Simulation summary

Task: estimate the GGA-PBEsol result for Ti2TaC (P63/mmc) (at 15 GPa).
Answer: volume 12.9 Å3/atom